DFT results

formula & space group & system & theory & result \\
\hline
Ga4Al2AsSb5 & C2 & (001)-plane biaxial strain: -0.5% & M06-2X & calculated bandgap energy 3.35 eV \\
LaTlSe2 & R-3m & - & DFT-r2SCAN & hole eff. mass (directional harmonic avg.) 0.360 m_e; arithmetic mean of the Voigt and Reuss shear moduli 20.55 GPa; polycrystalline Young's modulus (Hill) 52.38 GPa; C11 70.71 GPa; C12 23.19 GPa \\
ZnTi2O4 & Fd-3m & (111)-plane biaxial strain: -1% & DFT-PBEsol & DOS near EF (about ±0.4 eV) 0.545 states/eV per atom; total energy per atom referenced to zero strain 1.622 meV per atom; ⟨σ∥⟩ (tension positive) -2.331 GPa \\
ZrIr2Pd & P4/mmm & - & PET-OMAD-S (machine-learned potential) & C44 157.8 GPa; polycrystalline Poisson's ratio ν (Hill average) 0.264; longitudinal wave speed cL in a polycrystal 5.145 km/s; polycrystalline shear wave velocity 2.913 km/s; Debye temperature derived from elastic moduli 388.6 K \\